PBEsol + Boltzmann transport with electron-phonon scattering run on PdLi₂Sb (F4̄3m, no. 216) (remark: the same calculation in r2SCAN missed its lab check) finished: electron-phonon resistivity ρe-ph at T = 295 K = 13.1 uOhm cm, carrier mean free path of the electrons at 295 K, as the ρλ product over the electron-phonon resistivity = 8.80 nm
PBEsol + Boltzmann transport with electron-phonon scattering run on B19 IrMo (Pmma, no. 51), axes b < a < c (remark: the same calculation in r2SCAN missed its lab check) finished: electron-phonon resistivity at 295 K along [100] = 9.51 uOhm cm, phonon-limited electrical resistivity along b at 295 K = 9.83 uOhm cm, ρph along the c axis at 295 K = 10.3 uOhm cm, resistivity due to phonon scattering at T = 295 K (1/σ_avg, with σ averaged over directions) = 9.86 uOhm cm, carrier mean free path of the electrons at 295 K, as the ρλ product over the electron-phonon resistivity = 6.92 nm
PBEsol + Boltzmann transport with electron-phonon scattering run on L21 InAu₂Lu (remark: the same calculation in r2SCAN missed its lab check; the phonons aren't converged) finished: electron-phonon resistivity ρe-ph at T = 295 K = 16.4 uOhm cm, carrier mean free path of the electrons at 295 K, as the ρλ product over the electron-phonon resistivity = 6.54 nm
RPBE + Boltzmann transport run on Ru₂Sc (P6₃/mmc, no. 194) (remark: the same calculation in r2SCAN missed its lab check; the mean free path is too short for Boltzmann transport to be reliable) finished: electron-phonon resistivity at 295 K along [100] = 82.2 uOhm cm, ρph along the c axis at 295 K = 46.4 uOhm cm, directionally averaged electron-phonon resistivity at 295 K = 65.4 uOhm cm
PBEsol + Boltzmann transport run on NiAs-type platinum monobismuthide (remark: the same calculation in r2SCAN missed its lab check) finished: electron-phonon resistivity at 295 K along [100] = 9.59 uOhm cm, ρph along the c axis at 295 K = 14.4 uOhm cm, directionally averaged electron-phonon resistivity at 295 K = 10.8 uOhm cm
PBEsol + Boltzmann transport with electron-phonon scattering run on Au₂Nb (P6/mmm, no. 191) (remark: the same calculation in r2SCAN missed its lab check; the lattice has imaginary phonons at 295 K in one or more functionals; the phonons aren't converged) finished: electron-phonon resistivity at 295 K along [100] = 24.4 uOhm cm, ρph along the c axis at 295 K = 9.31 uOhm cm, resistivity due to phonon scattering at T = 295 K (1/σ_avg, with σ averaged over directions) = 15.9 uOhm cm, carrier mean free path of the electrons at 295 K, as the ρλ product over the electron-phonon resistivity = 11.0 nm
PBEsol + Boltzmann transport run on half-Heusler PdMgSb (F4̄3m, no. 216) (remark: the same calculation in r2SCAN missed its lab check) finished: electron-phonon resistivity ρe-ph at T = 295 K = 9.83 uOhm cm, electron-phonon resistivity ρe-ph at T = 373 K = 12.6 uOhm cm, electron-phonon resistivity ρe-ph at T = 673 K = 23.0 uOhm cm
r2SCAN + Boltzmann transport with electron-phonon scattering run on trigonal barium disilicide (remark: this method missed its lab check) finished: electron-phonon resistivity at 295 K along [100] = 27.1 uOhm cm, ρph along the c axis at 295 K = 47.3 uOhm cm, resistivity due to phonon scattering at T = 295 K (1/σ_avg, with σ averaged over directions) = 31.6 uOhm cm, carrier mean free path of the electrons at 295 K, as the ρλ product over the electron-phonon resistivity = 8.72 nm
r2SCAN + Boltzmann transport with electron-phonon scattering run on PdSn (Pnma), axes b < a < c (remark: this method missed its lab check) finished: electron-phonon resistivity at 295 K along [100] = 12.0 uOhm cm, phonon-limited electrical resistivity along b at 295 K = 10.3 uOhm cm, ρph along the c axis at 295 K = 13.1 uOhm cm, resistivity due to phonon scattering at T = 295 K (1/σ_avg, with σ averaged over directions) = 11.7 uOhm cm, carrier mean free path of the electrons at 295 K, as the ρλ product over the electron-phonon resistivity = 14.5 nm
RPBE + Boltzmann transport with electron-phonon scattering run on B2 LaMg (Pm-3m) (remark: the same calculation in r2SCAN missed its lab check) finished: electron-phonon resistivity ρe-ph at T = 295 K = 51.1 uOhm cm, carrier mean free path of the electrons at 295 K, as the ρλ product over the electron-phonon resistivity = 3.21 nm
RPBE + Boltzmann transport with electron-phonon scattering run on CoLuC₂ (Amm2, no. 38), axes a < b < c (remark: the same calculation in r2SCAN missed its lab check) finished: electron-phonon resistivity at 295 K along [100] = 25.5 uOhm cm, phonon-limited electrical resistivity along b at 295 K = 76.4 uOhm cm, ρph along the c axis at 295 K = 48.7 uOhm cm, resistivity due to phonon scattering at T = 295 K (1/σ_avg, with σ averaged over directions) = 41.2 uOhm cm, carrier mean free path of the electrons at 295 K, as the ρλ product over the electron-phonon resistivity = 4.81 nm
r2SCAN with spin–orbit coupling + Boltzmann transport run on Cu₂YSi₂ (I4/mmm, no. 139) (remark: the same calculation in r2SCAN missed its lab check) finished: electron-phonon resistivity at 295 K along [100] = 10.0 uOhm cm, ρph along the c axis at 295 K = 9.71 uOhm cm, directionally averaged electron-phonon resistivity at 295 K = 9.91 uOhm cm
r2SCAN + Boltzmann transport with electron-phonon scattering run on C15 Cr₂Ti (remark: this method missed its lab check) finished: electron-phonon resistivity ρe-ph at T = 295 K = 14.0 uOhm cm, carrier mean free path of the electrons at 295 K, as the ρλ product over the electron-phonon resistivity = 9.43 nm
PBEsol + Boltzmann transport run on Ag₂SrGe₂ (I4/mmm, no. 139) (remark: the same calculation in r2SCAN missed its lab check) finished: electron-phonon resistivity at 295 K along [100] = 15.2 uOhm cm, ρph along the c axis at 295 K = 8.08 uOhm cm, directionally averaged electron-phonon resistivity at 295 K = 11.7 uOhm cm
r2SCAN + Boltzmann transport run on Ga₂Au (Fm3̄m, no. 225) (remark: this method missed its lab check) finished: electron-phonon resistivity ρe-ph at T = 295 K = 10.2 uOhm cm, electron-phonon resistivity ρe-ph at T = 373 K = 13.0 uOhm cm, electron-phonon resistivity ρe-ph at T = 673 K = 23.6 uOhm cm
r2SCAN + Boltzmann transport with electron-phonon scattering run on L12 AgPt₃ (Pm3̄m, no. 221) (remark: this method missed its lab check) finished: electron-phonon resistivity ρe-ph at T = 295 K = 9.10 uOhm cm, carrier mean free path of the electrons at 295 K, as the ρλ product over the electron-phonon resistivity = 7.66 nm
RPBE + Boltzmann transport with electron-phonon scattering run on rock-salt HfN (Fm-3m) (remark: the same calculation in r2SCAN missed its lab check; the phonons aren't converged) finished: electron-phonon resistivity ρe-ph at T = 295 K = 14.0 uOhm cm, carrier mean free path of the electrons at 295 K, as the ρλ product over the electron-phonon resistivity = 4.81 nm
r2SCAN + Boltzmann transport with electron-phonon scattering run on In₂Pt (Fm3̄m, no. 225) (remark: this method missed its lab check) finished: electron-phonon resistivity ρe-ph at T = 295 K = 5.66 uOhm cm, carrier mean free path of the electrons at 295 K, as the ρλ product over the electron-phonon resistivity = 16.8 nm
PBEsol + Boltzmann transport run on hexagonal close-packed rhenium (remark: the lattice has imaginary phonons at 295 K in one or more functionals) finished: electron-phonon resistivity at 295 K along [100] = 13.9 uOhm cm, ρph along the c axis at 295 K = 9.73 uOhm cm, directionally averaged electron-phonon resistivity at 295 K = 12.2 uOhm cm
r2SCAN + Boltzmann transport with electron-phonon scattering run on beta′-ZnAg (remark: this method missed its lab check) finished: electron-phonon resistivity ρe-ph at T = 295 K = 5.37 uOhm cm, carrier mean free path of the electrons at 295 K, as the ρλ product over the electron-phonon resistivity = 15.2 nm
RPBE + Boltzmann transport with electron-phonon scattering run on magnesium silver antimonide (F4̄3m, no. 216) (remark: the same calculation in r2SCAN missed its lab check; without dispersion, so weakly bound layers or chains may lie too far apart) finished: electron-phonon resistivity ρe-ph at T = 295 K = 31.3 uOhm cm, carrier mean free path of the electrons at 295 K, as the ρλ product over the electron-phonon resistivity = 11.8 nm
RPBE + Boltzmann transport with electron-phonon scattering run on AuCu3-type Pb₃La (remark: the same calculation in r2SCAN missed its lab check) finished: electron-phonon resistivity ρe-ph at T = 295 K = 24.8 uOhm cm, carrier mean free path of the electrons at 295 K, as the ρλ product over the electron-phonon resistivity = 4.46 nm
RPBE + Boltzmann transport with electron-phonon scattering run on Heusler Cu2HfAl (Fm-3m) (remark: the same calculation in r2SCAN missed its lab check) finished: electron-phonon resistivity ρe-ph at T = 295 K = 13.5 uOhm cm, carrier mean free path of the electrons at 295 K, as the ρλ product over the electron-phonon resistivity = 8.96 nm
r2SCAN + Boltzmann transport with electron-phonon scattering run on NiScC₂ (P4/nmm, no. 129) (remark: this method missed its lab check; the phonons aren't converged) finished: electron-phonon resistivity at 295 K along [100] = 32.3 uOhm cm, ρph along the c axis at 295 K = 31.7 uOhm cm, resistivity due to phonon scattering at T = 295 K (1/σ_avg, with σ averaged over directions) = 32.1 uOhm cm, carrier mean free path of the electrons at 295 K, as the ρλ product over the electron-phonon resistivity = 4.11 nm
PBEsol + Boltzmann transport with electron-phonon scattering run on LuAg2 (I4/mmm) (remark: the same calculation in r2SCAN missed its lab check) finished: electron-phonon resistivity at 295 K along [100] = 7.23 uOhm cm, ρph along the c axis at 295 K = 7.47 uOhm cm, resistivity due to phonon scattering at T = 295 K (1/σ_avg, with σ averaged over directions) = 7.30 uOhm cm, carrier mean free path of the electrons at 295 K, as the ρλ product over the electron-phonon resistivity = 21.5 nm
PBEsol + Boltzmann transport with electron-phonon scattering run on InCa (Pm3̄m, no. 221) (remark: the same calculation in r2SCAN missed its lab check; the lattice has imaginary phonons at 295 K in one or more functionals; the phonons aren't converged) finished: electron-phonon resistivity ρe-ph at T = 295 K = 20.0 uOhm cm, carrier mean free path of the electrons at 295 K, as the ρλ product over the electron-phonon resistivity = 6.03 nm
PBEsol + Boltzmann transport run on tungsten finished: electron-phonon resistivity ρe-ph at T = 295 K = 5.04 uOhm cm, electron-phonon resistivity ρe-ph at T = 373 K = 6.49 uOhm cm, electron-phonon resistivity ρe-ph at T = 673 K = 11.9 uOhm cm
RPBE + Boltzmann transport with electron-phonon scattering run on Hg₂Mg (I4/mmm, no. 139) (remark: the same calculation in r2SCAN missed its lab check; may not be converged) finished: electron-phonon resistivity at 295 K along [100] = 21.1 uOhm cm, ρph along the c axis at 295 K = 28.3 uOhm cm, resistivity due to phonon scattering at T = 295 K (1/σ_avg, with σ averaged over directions) = 23.0 uOhm cm, carrier mean free path of the electrons at 295 K, as the ρλ product over the electron-phonon resistivity = 6.06 nm
r2SCAN with spin–orbit coupling + Boltzmann transport run on Ga₂PtLi (Fm3̄m, no. 225) (remark: the same calculation in r2SCAN missed its lab check) finished: electron-phonon resistivity ρe-ph at T = 295 K = 12.3 uOhm cm, electron-phonon resistivity ρe-ph at T = 373 K = 15.7 uOhm cm, electron-phonon resistivity ρe-ph at T = 673 K = 28.8 uOhm cm
PBEsol + Boltzmann transport run on Rh₃W (P6₃/mmc, no. 194) (remark: the same calculation in r2SCAN missed its lab check) finished: electron-phonon resistivity at 295 K along [100] = 20.1 uOhm cm, ρph along the c axis at 295 K = 16.7 uOhm cm, directionally averaged electron-phonon resistivity at 295 K = 18.9 uOhm cm
RPBE + Boltzmann transport run on Cd₂Lu (P6/mmm, no. 191) (remark: the same calculation in r2SCAN missed its lab check; the phonons aren't converged; the lattice has imaginary phonons at 295 K in one or more functionals) finished: electron-phonon resistivity at 295 K along [100] = 18.0 uOhm cm, ρph along the c axis at 295 K = 14.2 uOhm cm, directionally averaged electron-phonon resistivity at 295 K = 16.5 uOhm cm
r2SCAN + Boltzmann transport with electron-phonon scattering run on A15 CoV₃ (remark: this method missed its lab check) finished: electron-phonon resistivity ρe-ph at T = 295 K = 21.9 uOhm cm, carrier mean free path of the electrons at 295 K, as the ρλ product over the electron-phonon resistivity = 6.35 nm